1. Sn2CGe (#160): DFT-PBE formation energy 0.6 eV per atom
2. ordered Sc0.25Ga0.25In0.5N (#111): PET-OMat-S (machine-learned potential) formation energy -0.5 eV per atom
3. InLiSe (#123): PET-OMAD-S (machine-learned potential) formation energy -0.5 eV per atom
4. Al4PSb3 (Cm): PET-OMAD-S (machine-learned potential) formation energy -0.2 eV per atom
5. BaC2 (C2/c): PET-OMAD-S (machine-learned potential) formation energy 0.2 eV per atom; vs expt.: BaC2 (I4/mmm): formation enthalpy = -18 kcal/mol (298 K)
6. ordered Ga0.5Al0.5P (#160): DFT (LDA) formation energy -0.3 eV per atom
7. La2NiZnSb4 (#115): DFT-PBEsol formation energy -0.7 eV per atom
8. MnIrSi (#62): DFT-PBEsol formation energy -0.5 eV per atom